We ran DFT-r2SCAN on a Bi atom occupying a Sb lattice site in CsKAgSb (P2₁/m, No. 11) (substitution level 1/8) and found that its ΔE_sub is 0.3 eV.
When neutral antisite Cr on the Fe sublattice in FeCr₂O₄ (Cmcm, No. 63) (42-atom simulation cell, with respect to the elemental phases) is calculated with OFR2 (remark: doubtful: it includes the strain energy of another functional's geometry), the energy of formation is -0.8 eV.